DFT results

- Pt9Ga2Sb (space group P4/mmm): DFT-r2SCAN distance between the nearest platinum and gallium atoms 2.72 Å, minimum Pt–Pt interatomic distance 2.76 Å, distance between the nearest platinum and antimony atoms 2.80 Å
- Y₂CuB₂ (space group Cmmm, #65): DFT-r2SCAN yttrium 4d occupation number per atom 2.1, mean energy of the filled yttrium 4d states measured from the Fermi level -2.30 eV, copper 3d occupation number per atom 9.7, mean energy of the filled copper 3d states measured from the Fermi level -3.04 eV, boron 2p occupation number per atom 2.5, mean energy of the filled boron 2p states measured from the Fermi level -3.44 eV